{"compound": "aqueous oxidation of the Si-P bond of SiH2(OH)-PH2 (a cluster model of phosphorus-doped silicon) by H2O2", "system": "1 M etchant, +3 explicit H2O, multi-step oxidation", "method": "LC-ωPBE-D3(BJ)/SMD//B3LYP-D4", "remark": "this method missed its lab check; in ωB97M-V/SMD it lies below a neighboring minimum, so is no barrier from that side", "relative Gibbs energy of TS1 (Si-O bond forming and H transfer, 25 °C, separated reactants taken as zero) [kJ mol⁻¹]": 74.5}
{"compound": "aqueous cleavage of the Si-O bond of Si(OSi(OH)3)2F-OSi(OH)3 (a cluster model of SiO2) by water (helped by H3PO4)", "system": "associative pathway, 3 additional explicit waters, etchant concentration 1 mol/L", "method": "PBE0-D3(BJ)/SMD//B3LYP-D4", "remark": "this method missed its lab check; in ωB97M-V/SMD it lies below a neighboring minimum, so is no barrier from that side", "ΔG‡(TS1) vs. separated reactants (Si–O formation, 25 °C) [kJ mol⁻¹]": 51.8, "ΔG(separated reactants → TS2) at 25 °C (H transfer) [kJ mol⁻¹]": 52.8, "G(TS3, H transfer) − G(isolated reactants) at 25 °C [kJ mol⁻¹]": 51.4}
{"compound": "cleavage of the Si–O bond by HCl in water for the Si(OSiH₃)(OH)₂-OSiH₃ cluster model of SiO₂", "system": "associative mechanism, 3 additional explicit waters, preformed etchant complex at 1 mol/L", "method": "ωB97M-V/SMD//B3LYP-D4", "remark": "this method missed its lab check; in ωB97M-V/SMD it lies below a neighboring minimum, so is no barrier from that side", "Gibbs activation energy ΔG‡ of TS1 measured from the separate reactants (2 H transfers with formation of the Si-Cl bond, 25 °C) [kJ mol⁻¹]": 81.8}
{"compound": "breaking of the silicon-silicon bond in Si(OH)₃-SiH₃ (a molecular model of silicon) by liquid water", "system": "1 further explicit water, in pure water, associative path", "method": "PBE0-D3(BJ)/SMD//B3LYP-D4", "remark": "this method missed its lab check; in ωB97M-V/SMD it lies below a neighboring minimum, so is no barrier from that side", "ΔG‡(TS1) vs. separated reactants (Si–O formation, 25 °C) [kJ mol⁻¹]": 68.0}
{"compound": "aqueous Si–O scission in a SiF₃-OSi(OH)₃ cluster used to model SiO₂ (H2O as the attacking species, H₂PO₄⁻ as the assisting anion)", "system": "associative pathway, 3 additional explicit waters, etchant concentration 1 mol/L", "method": "ωB97M-V/C-PCM//B3LYP-D4", "remark": "this method missed its lab check; the vibrations don't confirm a saddle", "ΔG‡(TS1) vs. separated reactants (Si–O formation, 25 °C) [kJ mol⁻¹]": 5.0}
{"compound": "aqueous cleavage of the Si-O bond of Si(CH2NH2)(OH)2-OSiH3 (a cluster model of a low-k film or a silane's monolayer) by acid hydrolysis with H3O⁺", "system": "associative pathway, 3 additional explicit waters, etchant concentration 1 mol/L", "method": "ωB97M-V/SMD//B3LYP-D4", "remark": "this method missed its lab check; in ωB97M-V/SMD it lies below a neighboring minimum, so is no barrier from that side", "Gibbs activation energy ΔG‡ of TS1 measured from the separate reactants (2 H transfers with formation of the Si-O bond, 25 °C) [kJ mol⁻¹]": 5.3, "Gibbs free energy ΔG at 25 °C of the second transition state, in which the Si–O bond breaks and H is transferred, referenced to infinitely separated reactants [kJ mol⁻¹]": 7.5}
{"compound": "reaction of the F⁻ anion with SiF₃–OSi(OH)F₂ (model compound for SiO₂) that cleaves the Si–O linkage in water", "system": "associative pathway, 3 additional explicit waters, etchant concentration 1 mol/L", "method": "LC-ωPBE-D3(BJ)/SMD//B3LYP-D4", "remark": "this method missed its lab check; no saddle was found, so a constrained structure stands in for it", "Gibbs activation energy ΔG‡ of TS1 measured from the separate reactants (2 H transfers with formation of the Si-O bond, 25 °C) [kJ mol⁻¹]": 16.8}
{"compound": "wet-etch step in which aqueous HF cleaves the Si-Si bond of the SiH(GeH₃)(SiH₃)-SiH₃ cluster representing SiGe", "system": "associative pathway, 3 additional explicit waters, etchant concentration 1 mol/L", "method": "ωB97M-V/SMD//B3LYP-D4", "remark": "this method missed its lab check; in ωB97M-V/SMD it lies below a neighboring minimum, so is no barrier from that side", "Gibbs activation energy ΔG‡ of TS1 measured from the separate reactants (2 H transfers with formation of the Si-F bond, 25 °C) [kJ mol⁻¹]": 79.9}
{"compound": "Ga–P bond cleavage in Ga(OH)₂(H₂O)-PH₂ (a cluster model of GaP) by OH⁻ in aqueous solution", "system": "4 additional explicit water molecules, 1 M etchant, hydrolysis", "method": "PBE0-D3(BJ)/SMD//B3LYP-D4", "remark": "this method missed its lab check; the vibrations don't confirm a saddle; includes the metal's uptake of water; the metal may hold too few waters", "free energy of TS1 (forming Ga-O, breaking Ga-P) relative to isolated reactants at 25 °C [kJ mol⁻¹]": 34.8}
{"compound": "the aqueous cleavage of the B-N bond of B(OH)2-NHB(NH2)2 (a cluster model of boron nitride) by water", "system": "3 further explicit waters, in pure water, associative path", "method": "ωB97M-V/C-PCM//B3LYP-D4", "remark": "this method missed its lab check; in ωB97M-V/SMD it lies below a neighboring minimum, so is no barrier from that side", "ΔG‡(TS1) vs. separated reactants (B–O formation, 25 °C) [kJ mol⁻¹]": 59.2}
{"compound": "aqueous oxidation of the Si-C bond of Si(OH)3-CH2SiH3 (a cluster model of SiC or SiCO) by H2O2 with F⁻", "system": "+3 explicit H2O, [preassociated etchant] = 1 M, stepwise oxidation", "method": "LC-ωPBE-D3(BJ)/SMD//B3LYP-D4", "remark": "this method missed its lab check; in ωB97M-V/SMD it lies below a neighboring minimum, so is no barrier from that side", "relative Gibbs energy of TS1 (Si-O bond forming and H transfer, 25 °C, separated reactants taken as zero) [kJ mol⁻¹]": 66.0}
{"compound": "H₂F₃⁻-induced Si–Si cleavage of Si(SiH₃)F₂-SiH₃ in water (cluster model for Si)", "system": "associative pathway, 3 additional explicit waters, etchant concentration 1 mol/L", "method": "r2SCAN-D4/SMD//B3LYP-D4", "remark": "this method missed its lab check; no saddle was found, so a constrained structure stands in for it", "relative Gibbs energy of TS1 (Si-F bond forming and H transfer, 25 °C, separated reactants taken as zero) [kJ mol⁻¹]": 27.5, "Gibbs free energy of TS2 (Si–Si bond cleavage) relative to the separated reactants at 25 °C [kJ mol⁻¹]": 58.7}
{"compound": "the aqueous cleavage of the Si-Ge bond of Si(OSiH3)3-GeH3 (a cluster model of SiGe under its native oxide) by F⁻", "system": "3 further explicit waters, etchant at 1 mol/L, associative path", "method": "r2SCAN-D4/SMD//B3LYP-D4", "remark": "this method missed its lab check; in ωB97M-V/SMD it lies below a neighboring minimum, so is no barrier from that side", "ΔG‡(TS1) vs. separated reactants (Si–F formation, 25 °C) [kJ mol⁻¹]": 37.2}
{"compound": "aqueous-phase oxidation by H₂O₂ of the Si-H bond in silicon modeled as a Si(SiH₃)(OH)₂-H cluster", "system": "1 M etchant, +3 explicit H2O, multi-step oxidation", "method": "r2SCAN-D4/SMD//B3LYP-D4", "remark": "this method missed its lab check; in ωB97M-V/SMD it lies below a neighboring minimum, so is no barrier from that side", "relative Gibbs energy of TS1 (Si-O bond forming and H transfer, 25 °C, separated reactants taken as zero) [kJ mol⁻¹]": 48.1}
{"compound": "Ge wet-etch step modeled by Ge-Ge cleavage of the GeH₂(OH)-GeH₃ cluster with F⁻(aq)", "system": "associative pathway, 3 additional explicit waters, etchant concentration 1 mol/L", "method": "ωB97M-V/C-PCM//B3LYP-D4", "remark": "this method missed its lab check; no saddle was found, so a constrained structure stands in for it", "ΔG‡(TS1) vs. separated reactants (Ge–F formation, 25 °C) [kJ mol⁻¹]": 91.4}
{"compound": "the aqueous oxidation of the Si-Si bond of SiHF-Si on an edge of a ten-atom cage cut from silicon and capped with H, as on a (100) face (a cluster model of silicon) by H2O2", "system": "3 further explicit waters, etchant at 1 mol/L, multistep oxidation", "method": "ωB97M-V/SMD//B3LYP-D4", "remark": "this method missed its lab check; in ωB97M-V/SMD it lies below a neighboring minimum, so is no barrier from that side", "relative Gibbs energy of TS1 (Si-O bond forming and H transfer, 25 °C, separated reactants taken as zero) [kJ mol⁻¹]": 37.2}
{"compound": "aqueous germanium–germanium bond oxidation in the Ge(GeH₃)F₂–GeH₃ cluster model of Ge with HO₂⁻ as the oxidant", "system": "1 M etchant, +3 explicit H2O, multi-step oxidation", "method": "ωB97M-V/SMD//B3LYP-D4", "remark": "this method missed its lab check; no saddle was found, so a constrained structure stands in for it", "ΔG‡(TS1) vs. separated reactants (Ge–O formation, 25 °C) [kJ mol⁻¹]": 17.9}
{"compound": "aqueous cleavage of the Sb-O bond of Sb(OH)2-OSb(OH)2 (a cluster model of the native oxide of a III-V compound of Sb) by HF with H3O⁺", "system": "associative mechanism, 3 additional explicit waters, preformed etchant complex at 1 mol/L", "method": "ωB97M-V/SMD//B3LYP-D4", "remark": "this method missed its lab check; no saddle was found, so a constrained structure stands in for it", "relative Gibbs energy of TS1 (Sb-F bond forming and H transfer, 25 °C, separated reactants taken as zero) [kJ mol⁻¹]": 18.2, "G(TS3, Sb-O breaking) − ΣG(isolated reactants) at 25 °C [kJ mol⁻¹]": -5.7}
{"compound": "the aqueous cleavage of the Si-C bond of Si(OH)F2-CH2SiH3 (a cluster model of SiC or SiCO) by water", "system": "3 further explicit waters, in pure water, associative path", "method": "DLPNO-CCSD(T)/CBS//B3LYP-D4 plus ωB97M-V/SMD solvation", "remark": "this method missed its lab check; in ωB97M-V/SMD it lies below a neighboring minimum, so is no barrier from that side", "ΔG‡(TS1) vs. separated reactants (Si–O formation, 25 °C) [kJ mol⁻¹]": 36.6}
{"compound": "the aqueous cleavage of the Si-O bond of Si(OH)2-O in the ring Si(OH)2O(SiH2O) (a cluster model of strained SiO2) by OH⁻", "system": "3 further explicit waters, etchant at 1 mol/L, associative path", "method": "PBE0-D3(BJ)/SMD//B3LYP-D4", "remark": "this method missed its lab check; in ωB97M-V/SMD it lies below a neighboring minimum, so is no barrier from that side", "ΔG‡(TS1) vs. separated reactants (Si–O formation, 25 °C) [kJ mol⁻¹]": 10.3, "G(TS3, 2 H transfers) − ΣG(isolated reactants) at 25 °C [kJ mol⁻¹]": 3.0}
{"compound": "hydrolysis of SiF₃–OSi(OH)₃ (a cluster mimicking SiO₂) at the Si–O bond promoted by H₃PO₄(aq)", "system": "associative pathway, 3 additional explicit waters, etchant concentration 1 mol/L", "method": "ωB97M-V/C-PCM//B3LYP-D4", "remark": "this method missed its lab check; no saddle was found, so a constrained structure stands in for it", "ΔG‡(TS1) vs. separated reactants (Si–O formation, 25 °C) [kJ mol⁻¹]": 23.9}
{"compound": "breaking of the W–O bond in the WO₃ model compound WO₂(OH)-OWO₂OH by the HO₂⁻ ion (its O–O bond remaining unbroken) under aqueous conditions", "system": "plus 3 explicit H2O, etchant conc. 1 M, route beginning with attachment of the incoming group to the metal", "method": "ωB97M-V/SMD//B3LYP-D4", "remark": "this method missed its lab check; the vibrations don't confirm a saddle; includes the metal's uptake of water; the metal may hold too few waters; forms with a further bridge, which can be much lower, were left out", "ΔG‡(TS1) vs. separated reactants (W–O formation, 25 °C) [kJ mol⁻¹]": -72.7}
{"compound": "HO₂⁻-mediated Si–H bond oxidation of the Si model cluster Si(SiH₃)F₂–H in water", "system": "1 M etchant, +3 explicit H2O, multi-step oxidation", "method": "ωB97M-V/SMD//B3LYP-D4", "remark": "this method missed its lab check; no saddle was found, so a constrained structure stands in for it", "ΔG‡(TS1) vs. separated reactants (Si–O formation, 25 °C) [kJ mol⁻¹]": 16.5}
{"compound": "the aqueous cleavage of the Si-F bond of SiH2(SiH3)-F (a cluster model of silicon after a halogen's etch) by OH⁻", "system": "3 further explicit waters, etchant at 1 mol/L, associative path", "method": "DLPNO-CCSD(T)/CBS//B3LYP-D4 plus ωB97M-V/SMD solvation", "remark": "this method missed its lab check; no saddle was found, so a constrained structure stands in for it; in ωB97M-V/SMD it lies below a neighboring minimum, so is no barrier from that side", "relative Gibbs energy of TS1 (Si-O bond forming and H transfer, 25 °C, separated reactants taken as zero) [kJ mol⁻¹]": 34.9}
{"compound": "the aqueous cleavage of the Si-Ge bond of Si(OH)3-GeH3 (a cluster model of SiGe) by water", "system": "3 further explicit waters, in pure water, associative path", "method": "r2SCAN-D4/SMD//B3LYP-D4", "remark": "this method missed its lab check; in ωB97M-V/SMD it lies below a neighboring minimum, so is no barrier from that side", "ΔG‡(TS1) vs. separated reactants (Si–O formation, 25 °C) [kJ mol⁻¹]": 54.1, "G(TS3, H transfer) − G(isolated reactants) at 25 °C [kJ mol⁻¹]": 27.0}
{"compound": "aqueous reaction of water with the SiGe model cluster SiH(GeH₃)₂-GeH₃ that breaks the Si–Ge bond", "system": "pure water, 3 explicit water molecules added, via the associative pathway", "method": "r2SCAN-D4/SMD//B3LYP-D4", "remark": "this method missed its lab check; in ωB97M-V/SMD it lies below a neighboring minimum, so is no barrier from that side", "Gibbs activation energy ΔG‡ of TS1 measured from the separate reactants (2 H transfers with formation of the Si-O bond, 25 °C) [kJ mol⁻¹]": 103.0, "relative free energy of TS2 at 25 °C (Si-Ge cleavage, separated reactants taken as zero) [kJ mol⁻¹]": 115.6}
{"compound": "aqueous-phase H₂O₂ oxidation of the Si-Si bond in SiH(OH)-Si on a silicon (100) surface modeled by an edge of a ten-atom silicon cage with H termination", "system": "1 M etchant, +3 explicit H2O, multi-step oxidation", "method": "r2SCAN-D4/SMD//B3LYP-D4", "remark": "this method missed its lab check; in ωB97M-V/SMD it lies below a neighboring minimum, so is no barrier from that side", "relative Gibbs energy of TS1 (Si-O bond forming and H transfer, 25 °C, separated reactants taken as zero) [kJ mol⁻¹]": 56.7}
{"compound": "aqueous-phase Si–N bond cleavage by H2O in the silicon nitride model cluster SiF₃-N(SiH₃)₂", "system": "pure water, 3 explicit water molecules added, via the associative pathway", "method": "DLPNO-CCSD(T)/CBS//B3LYP-D4 plus ωB97M-V/SMD solvation", "remark": "this method missed its lab check; no saddle was found, so a constrained structure stands in for it", "relative Gibbs energy of TS1 (Si-O bond forming and H transfer, 25 °C, separated reactants taken as zero) [kJ mol⁻¹]": 33.0}
{"compound": "Ge wet-etch step modeled by Ge-Ge cleavage of the Ge(GeH₃)₂F-GeH₃ cluster with F⁻(aq)", "system": "associative pathway, 3 additional explicit waters, etchant concentration 1 mol/L", "method": "PBE0-D3(BJ)/SMD//B3LYP-D4", "remark": "this method missed its lab check; no saddle was found, so a constrained structure stands in for it; in ωB97M-V/SMD it lies below a neighboring minimum, so is no barrier from that side", "ΔG‡(TS1) vs. separated reactants (Ge–F formation, 25 °C) [kJ mol⁻¹]": 33.8}
{"compound": "Si–O bond cleavage in the silicon oxynitride cluster model Si(OSiH₃)₂(NH₂)-OSiH₃ by F⁻ in aqueous solution", "system": "associative pathway, 3 additional explicit waters, etchant concentration 1 mol/L", "method": "PBE0-D3(BJ)/SMD//B3LYP-D4", "remark": "this method missed its lab check; in ωB97M-V/SMD it lies below a neighboring minimum, so is no barrier from that side", "ΔG‡(TS1) vs. separated reactants (Si–F formation, 25 °C) [kJ mol⁻¹]": 44.8}
{"compound": "SiF₃–CH₃ + HF (aqueous Si–C cleavage, low-k organosilicate cluster model)", "system": "1 further explicit water, etchant at 1 mol/L, associative path", "method": "ωB97M-V/SMD//B3LYP-D4", "remark": "this method missed its lab check; in ωB97M-V/SMD it lies below a neighboring minimum, so is no barrier from that side", "relative Gibbs energy of TS1 (Si-F bond forming and H transfer, 25 °C, separated reactants taken as zero) [kJ mol⁻¹]": 47.5}
{"compound": "cleavage of the SiF₂-Si backbond by OH⁻ in water on an edge of the H-capped Si10 cage model of Si(100)", "system": "associative pathway, 3 additional explicit waters, etchant concentration 1 mol/L", "method": "PBE0-D3(BJ)/SMD//B3LYP-D4", "remark": "this method missed its lab check; no saddle was found, so a constrained structure stands in for it", "relative Gibbs energy of TS1 (Si-O bond forming and H transfer, 25 °C, separated reactants taken as zero) [kJ mol⁻¹]": 45.7, "Gibbs free energy of TS2 (Si–Si bond cleavage) relative to the separated reactants at 25 °C [kJ mol⁻¹]": -25.9}